DFT results

Q: What does LDA give for the (11-20) surface of BaSi2 (space group P6/mmm) (6.1 Å film)?
A: The mean density of states in a window of roughly ±0.2 eV centred on EF is 0.479 states/eV per atom.

Task: estimate the r2SCAN+rVV10 result for Fe2O3 (space group R-3c).
Answer: mean density of states in a window of roughly ±0.2 eV centred on EF 0.573 states/eV per atom, near-EF spin polarization 35.78 % and largest atomic spin magnetic moment 3.343 Bohr magnetons
When Fe2O3 (R-3c) is measured, the ordered moment is 4.9 μB (α, for Fe).

Task: estimate the r²SCAN result for the (001) surface of SrAg2Hg (space group Cmcm) (3.8 Å film).
Answer: mean density of states in a window of roughly ±0.2 eV centred on EF 0.487 states/eV per atom

Task: estimate the PBE result for WMo (space group Cmmm).
Answer: mean density of states in a window of roughly ±0.2 eV centred on EF 0.537 states/eV per atom and average band velocity magnitude at EF 7.568 10⁵ m/s

Q: What does PBE give for a (100)-oriented surface of Cu2MnSn (space group Ama2) (6.4 Å slab) (remark: not the ground state)?
A: The mean density of states in a window of roughly ±0.2 eV centred on EF is 0.728 states/eV per atom, the near-EF spin polarization is -28.47 % and the largest atomic spin magnetic moment is 3.826 Bohr magnetons.

Task: estimate the r²SCAN result for CoNiGeSi (space group Pmm2).
Answer: mean density of states in a window of roughly ±0.2 eV centred on EF 0.520 states/eV per atom and average band velocity magnitude at EF 3.147 10⁵ m/s

Task: estimate the PBEsol result for a (001)-oriented surface of CoCu (space group P2/m) (12.1 Å slab).
Answer: mean density of states in a window of roughly ±0.2 eV centred on EF 0.902 states/eV per atom, near-EF spin polarization -63.03 % and largest atomic spin magnetic moment 1.679 Bohr magnetons

Task: estimate the PBEsol+D3(BJ) result for a (111)-oriented surface of fcc Cu (16.5 Å slab).
Answer: mean density of states in a window of roughly ±0.2 eV centred on EF 0.309 states/eV per atom

Q: What does r²SCAN give for a (100)-oriented surface of ZrNiGe2 (space group Pmn2_1) (7.8 Å slab)?
A: The mean density of states in a window of roughly ±0.2 eV centred on EF is 0.418 states/eV per atom.

Q: What does PBE give for a (001)-oriented surface of MnSe (space group Fm-3m) (7.7 Å slab)?
A: The mean density of states in a window of roughly ±0.2 eV centred on EF is 0.591 states/eV per atom, the near-EF spin polarization is 7.81 % and the largest atomic spin magnetic moment is 3.971 Bohr magnetons.

Q: What does LDA give for Si3Ge2Sn (space group P3m1)?
A: The mean density of states in a window of roughly ±0.2 eV centred on EF is 0.079 states/eV per atom.

Task: estimate the optB88-vdW result for the (100) surface of Ag2Cd (space group Immm) (9.1 Å film).
Answer: mean density of states in a window of roughly ±0.2 eV centred on EF 0.353 states/eV per atom

Q: What does WC give for TiMo (space group Cmmm)?
A: The mean density of states in a window of roughly ±0.2 eV centred on EF is 1.137 states/eV per atom and the average band velocity magnitude at EF is 4.653 10⁵ m/s.

Task: estimate the PBE+D3(BJ) result for a sheet of 1T-TiSe2 (space group P-3m1) (1 layer).
Answer: mean density of states in a window of roughly ±0.2 eV centred on EF 0.304 states/eV per atom

Task: estimate the r²SCAN result for a thin (11-20)-oriented layer of TaN (slab thickness of about 10 Å).
Answer: mean density of states in a window of roughly ±0.2 eV centred on EF 0.416 states/eV per atom

Q: What does r²SCAN give for a thin (100)-oriented layer of TiSi (thickness ~11 Å, Hf replacing the outermost Ti atoms) (remark: doubtful)?
A: The mean density of states in a window of roughly ±0.2 eV centred on EF is 0.481 states/eV per atom.

Q: What does rev-vdW-DF2 give for a (110)-oriented surface of B1 LaSe (10.6 Å slab)?
A: The mean density of states in a window of roughly ±0.2 eV centred on EF is 0.902 states/eV per atom.

Q: What does PBEsol give for a (10-11)-oriented surface of HfFe6Ge6 (space group P6/mmm) (3.8 Å slab) (remark: not the ground state)?
A: The mean density of states in a window of roughly ±0.2 eV centred on EF is 0.905 states/eV per atom, the near-EF spin polarization is 5.18 % and the largest atomic spin magnetic moment is 2.213 Bohr magnetons.

Q: What does LDA give for the (010) surface of CrVP2 (space group Imm2) (6.3 Å film) (remark: doubtful)?
A: The mean density of states in a window of roughly ±0.2 eV centred on EF is 0.904 states/eV per atom.

Q: What does PBE give for V3CN2 (space group P-3m1)?
A: The mean density of states in a window of roughly ±0.2 eV centred on EF is 0.696 states/eV per atom.

Task: estimate the PBEsol result for a (100)-oriented surface of CaMnCoP2 (space group I-4m2) (7.6 Å slab) (remark: doubtful).
Answer: mean density of states in a window of roughly ±0.2 eV centred on EF 0.770 states/eV per atom

Task: estimate the r2SCAN+rVV10 result for the (100) surface of RuB2 (space group Pmmn) (5.7 Å film).
Answer: mean density of states in a window of roughly ±0.2 eV centred on EF 0.335 states/eV per atom

Task: estimate the LDA result for a (110)-oriented surface of CsCl-type YIr (4.8 Å slab) (remark: doubtful).
Answer: mean density of states in a window of roughly ±0.2 eV centred on EF 0.391 states/eV per atom

Q: What does PBE give for a (010)-oriented surface of PdNiGe2 (space group P2_1/m) (3.5 Å slab) (remark: doubtful)?
A: The mean density of states in a window of roughly ±0.2 eV centred on EF is 0.692 states/eV per atom.